{"compound": "orthorhombic Zn7Co5Zr", "space_group": "No. 44", "method": "r²SCAN", "saturation magnetic polarisation Js [T]": 0.53, "spin polarization at the Fermi level [%]": -20}
{"compound": "Ni4O(PO4)2", "space_group": "P21/c", "method": "r²SCAN+U", "saturation magnetic polarisation Js [T]": 0.30}